{"compound": "SiCl₄ adsorbed on Si-terminated IrSi(011) (axes b < a < c) with 7.6 Cl per nm² adsorbed beforehand", "system": "1.57 nm² of surface per periodic cell", "method": "rev-vdW-DF2", "intramolecular Cl–Si bond length of the adsorbed species [Å]": 2.04}